First-principles data

SrGaAsO (R3m); an independent-particle absorption spectrum (r2SCAN, shifted to HSE06's gap); high-frequency dielectric constant ε_∞ in the independent-particle approximation: 6.87; spread of the absorption onset energy E_onset between polarisations: 1.47 eV; calculated energy of the absorption threshold above the fundamental gap: 0.10 eV